Formula & Space group & System & Method & Result \\
\hline
W3Nb2Ta & P4/mmm & - & TPSS & average volume per atom 16.8 A^3/atom \\
Zr4Se3S5 & Cm & - & HSE06+D3(BJ) & average volume per atom 22.6 A^3/atom \\
PbCd2S2Se & P1 & - & HSE06 & E_form -0.60 eV atom⁻¹ \\
La2TiNbGe2 & P-4m2 & -1% biaxial strain in the (001) plane & HSE06 & calculated E_gap 0.00 eV \\
InBSb2 & P-4m2 & uniaxially strained by +1% along [100] & TM & average volume per atom 25.1 A^3/atom \\
Ti6Zr3CN2 & C2/m & - & AM05 & E_form -0.95 eV atom⁻¹ \\
In3AlP3Sb & Pm & - & HSE06 & average volume per atom 26.3 A^3/atom \\
SrSc2O4 & Fd-3m & - & MS1 & average volume per atom 14.5 A^3/atom \\